{"formula": "hexagonal Mn3Fe2Si3", "sg": "P63/mcm", "case": "elements: metals", "xc": "DFT (r2SCAN)", "lowest E_f (antisite pair) [eV]": 0.32}
{"formula": "tetragonal Na2Ba3Bi2Zn2Zr2O7", "sg": "I4/mmm", "xc": "DFT (r2SCAN)", "B_0 [GPa]": 72}
{"formula": "trigonal Ba35BeO36", "sg": "P3m1", "xc": "r2SCAN0", "magnetization M [μB per atom]": 0.00}
{"formula": "tetragonal Cu16ZnGa6ZrB8S32", "sg": "I-4", "xc": "r2SCANh", "computed band gap including spin-orbit coupling [eV]": 1.62, "calculated density [g cm⁻³]": 4.27, "energy relative to competing phases [meV/atom]": 25}
{"formula": "layered trirutile LiNbMoO6", "xc": "r2SCAN+rVV10", "magnetization M [μB per atom]": 0.00}
{"formula": "monoclinic LaW2SbO9", "sg": "C2/c", "xc": "DFT (r2SCAN)", "electronic dielectric permittivity ε_el (r2SCAN meta-GGA)": 3.48}
{"formula": "tetragonal LiMg11Zn4Te16", "sg": "I-42m", "xc": "DFT (r2SCAN)", "B_0 [GPa]": 38}
{"formula": "NaCuTe", "sg": "P63/mmc", "xc": "DD-r2SCANH with spin-orbit coupling", "DD-r²SCANH direct–fundamental gap difference E_g,dir − E_g [eV]": 0.00}
{"formula": "monoclinic PSeBr", "sg": "P21/c", "xc": "r2SCAN+rVV10", "computed band gap [eV]": 1.92}
{"formula": "tetragonal ZnGaAlGeP4", "sg": "I-4", "xc": "r2SCAN+rVV10", "B_0 [GPa]": 89}
{"formula": "rhombohedral Sc2HfTaRu4(01-18) surface", "sg": "R-3m", "xc": "DFT (r2SCAN)", "work function φ [eV]": 4.22}
{"formula": "triclinic Cs6Pb5InBr18", "sg": "P-1", "xc": "HSEsol", "E_form [eV/atom]": -1.38}